Simulation summary

tetragonal EuHg2O2F2 (P4/mbm) by PBE+U -> largest spin moment on one atom 6.670 μB
orthorhombic CaFeGa4 (Pmma) by PBE -> largest spin moment on one atom 0.790 μB
orthorhombic NaTlNi2O3 (P2_12_12_1) by PBE+U -> largest spin moment on one atom 1.760 μB
rock salt neodymium monoxide by PBE -> largest spin moment on one atom 3.210 μB
tetragonal Fe2Pd3Ag3 (P4mm), with the lattice vectors of Fe2Co3Ag3 by PBE -> largest spin moment on one atom 3.056 μB
monoclinic CrMnO4 (P2_1/m), uniaxial strain ∥ [001]: -1.6% by PBEsol -> largest spin moment on one atom 2.802 μB, energy relative to the unstrained cell 0.799 meV/atom, uniaxial stress, positive in tension -1.470 GPa
FeCl2 (C2/m), +1.5% uniaxial strain along [010] by PBEsol (remark: not the ground state) -> largest spin moment on one atom 3.367 μB [experiment: unstrained FeCl2 (hexagonal, R-3m): ordered moment 4.4 μB (for Fe, neutron diffraction)]
AgCuV2O6 (Cmcm) by PBE+U -> largest spin moment on one atom 0.660 μB
BaV3Mn4O12 (P1) by r2SCAN -> largest spin moment on one atom 4.420 μB
LiNiVO4 (Cmcm) by PBE+U -> largest spin moment on one atom 1.754 μB
hexagonal EuVSi3 (P6_3/mmc) by PBE+U -> largest spin moment on one atom 6.640 μB
rhombohedral Pr2TiAlO6 (R-3) by PBE -> largest spin moment on one atom 2.126 μB